Crystal  Space group  Theory  Formation energy from the elements [eV per atom]
TiTeF8  Pbca  r²SCAN+rVV10  -2.96